1. ordered Mg0.625Zn0.375O [I4/mmm]: PBEsol+D3(BJ) mixing enthalpy with respect to Fm-3m ZnO and Fm-3m MgO -20.44 meV atom⁻¹
2. ordered Mg0.75Zn0.25O [Pm-3m]: PBE+U (remark: doubtful: it includes the strain energy of another functional's geometry) mixing enthalpy with respect to Fm-3m ZnO and Fm-3m MgO -3.288 meV atom⁻¹